Task: estimate the r2SCAN meta-GGA result for interstitial H in amorphous In-Zn oxide (In:Zn = 1:1) (charge +1, as a hydroxyl whose O is bonded to In at 2.19 Å, In at 2.48 Å, In at 2.56 Å, with the next O 2.36 Å from H) (remark: a learned potential made the glass; this method's wavenumbers just missed their lab check).
Answer: harmonic wavenumber of the O–H stretching mode 3661 cm^-1, O-H bond length 0.969 angstrom and H Bader charge 0.53 e